DFT results

| compound | symmetry | case | functional | result |
|---|---|---|---|---|
| trigonal BiPd2Te3 | P-3m1 | point defect I_Te, 1 in 18 | r²SCAN | density of states within about 0.4 eV of the Fermi level 0.474 states/eV per atom |
| tetragonal AgCuLa2 | P4/mmm | - | HISS | density of states within about 0.2 eV of the Fermi level 0.695 states/eV per atom; mean Fermi velocity 5.382 10⁵ m/s |
| tetragonal CaCdMg2Se4 | I4/mmm | - | r2SCANh | volume 22.7 Å³/atom |
| FePd2Zn | - | (110) surface slab, about 8 Å thick, with Ga for the outermost Zn | PBEsol+DMFT | largest lasting moment of a d shell in the paramagnet 2.897 μB; largest instantaneous moment of a d shell 2.974 μB |
| half-Heusler ErNiSb (1 1 0) | - | 8.8 Å film | PBEsol | mean distance to the nearest neighbour 2.596 Å; distance between the film's outermost nuclei 6.809 Å; shortest distance between two atoms 2.537 Å |
| tetragonal Ir2NiZr | P4/mmm | point defect Ag_Ni, 1 in 8 | BLYP | density of states within about 0.4 eV of the Fermi level 0.799 states/eV per atom |
| orthorhombic BiOS2Sb | Cmc21 | - | evGW0@PBEsol | onset of strong absorption (10 per μm) 2.506 eV; reflectance at 589 nm 32.68 %; refractive index at 589 nm 3.664; extinction coefficient at 589 nm 0.137; refractive index at 193 nm 1.464; extinction coefficient at 193 nm 2.233 |
| tetragonal AuMn2Zr3 (1 1 0) | P4/mmm | 6.7 Å film | PBEsol | net magnetic moment 0.45 μB/atom |